Pnma Sb2Se3(101) on R-3m RbPrSe2(10-11) | r2SCAN+rVV10 | work of separation 0.454 J/m² | shortest distance across 2.57 Å | interface dipole 1.68 eV
F-43m AlSb(111)B on R-3m Bi4Te3(10-14) | r2SCAN+rVV10 | work of separation 0.777 J/m² | shortest distance across 2.61 Å | interface dipole 0.280 eV
cubic YH2(111)/rhombohedral Bi2GeTe4(0001) interface, fit 2 | r2SCAN+rVV10 (remark: this method failed a lab check: work of separation) | work of separation 1.19 J/m²
hexagonal Zr5Al3C(10-11)/SiC(110) [F-43m] interface | r2SCAN+rVV10 (remark: this method failed a lab check: work of separation) | work of separation 3.42 J/m²
orthorhombic OsP2(101)/tetragonal LaOF(001) interface | r2SCAN+rVV10 | work of separation 0.956 J/m² | shortest distance across 2.25 Å | interface dipole 0.238 eV
cubic TiRu(111)/trigonal BaMg2Bi2(0001) interface | r2SCAN+rVV10 (remark: this method failed a lab check: work of separation) | work of separation 2.64 J/m²
trigonal SnSe2(0001)/monoclinic NdNbO4(22-1) interface | r2SCAN+rVV10 | work of separation 0.440 J/m² | shortest distance across 2.63 Å | interface dipole -0.137 eV
tetragonal AgGaSe2(101)/monoclinic AlWO4(20-1) interface | r2SCAN+rVV10 | work of separation 0.737 J/m² | shortest distance across 1.98 Å | interface dipole -0.0269 eV
I4/mmm In(101) on P63/mcm Hf5Al3N(10-10) | r2SCAN+rVV10 | work of separation 2.11 J/m² | shortest distance across 2.75 Å | contact potential -0.752 eV
P42/mnm TiO2(110) on P42/nmc ZrO2(100) | r2SCAN+rVV10 | work of separation 1.29 J/m² | shortest distance across 1.74 Å | interface dipole 1.62 eV
hexagonal C(0001)/tetragonal Ba4Sb2O(001) interface | r2SCAN+rVV10 (remark: this method failed a lab check: work of separation) | work of separation 0.382 J/m²
hexagonal HfB2(10-11)/cubic TiN(100) interface | r2SCAN+rVV10 | work of separation 2.07 J/m² | shortest distance across 2.38 Å | contact potential 1.55 eV
Ag(111) coating on Ti-terminated PbTiO3(100) (tetragonal perovskite type) | r2SCAN+rVV10 (remark: this method failed a lab check: a work of adhesion's change between two substrates) | work of separation 0.810 J/m² | work of adhesion (at most twice the metal's surface energy) 0.809 J/m² | contact angle 110 degrees
cubic TiN(100)/tetragonal MgSiAs2(101) interface, fit 2 | r2SCAN+rVV10 (remark: this method failed a lab check: work of separation) | work of separation 0.899 J/m²
Im-3m W(111) on P-6m2 GaSe(0001) | r2SCAN+rVV10 (remark: this method failed a lab check: work of separation) | work of separation 1.31 J/m²
R-3m Sb2Te3(0001) on Fd-3m Si(110), fit 3 | r2SCAN+rVV10 | work of separation 0.926 J/m² | shortest distance across 2.59 Å | interface dipole -0.114 eV